Computed values

| compound | system | functional | remark | surface functionalization energy per O replaced by NH (from the bare film, reactant NH3, byproduct H2O, negative if downhill) [eV] |
|---|---|---|---|---|
| a free-standing (010) film of 6 cation layers cut from polar orthorhombic (Pca21) ZrO2 | polar axis c, with 1 × (O replaced by NH) on each face per 27 Å² cell | one-shot HSE06 on r²SCAN+rVV10 orbitals and geometries | not checked against measurements; the bare film is only metastable | 1.174 |